{"formula": "the transition state of the gas-phase ligand exchange SiCl3CH3 + Al(CH3)3 → SiCl2(CH3)2 + Al(CH3)2Cl", "case": "singlet path", "xc": "ωB97X-D3(BJ)", "Si-Cl distance (breaking bond) [Å]": 2.22, "MBO(Si–Cl) for the breaking bond": 0.75, "Al-C distance (breaking bond) [Å]": 2.11, "MBO(Al–C) for the breaking bond": 0.54, "length of the forming Si–C bond [Å]": 2.17, "forming-bond Si-C Mayer BO": 0.67}
{"formula": "the reactant complex of the gas-phase ligand exchange TiH3Cl + SiH4 → TiH4 + SiH3Cl", "case": "singlet", "xc": "ωB97X-D3(BJ)", "separation of the silicon and chlorine atoms between which the reaction forms a bond [Å]": 4.17, "Mayer bond order of the Si–Cl bond formed in the reaction": 0.00}